First-principles data

The neutral Al vacancy (V(Al)) (site 6 of 7) in Al7As5Sb2 (space group R3m) (42-atom cell, from the pure elements) was studied in vdW-DF2 (remark: doubtful: it includes the strain energy of another functional's geometry), where its defect formation energy equals 0.91 eV.

Substitutional Cu on the Ir site (Cu(Ir)) in W3Mo3RuIr (space group R3) (1 in 4) was studied in r²SCAN-L, where its N(E) within ~0.4 eV of EF equals 0.979 states/eV per atom.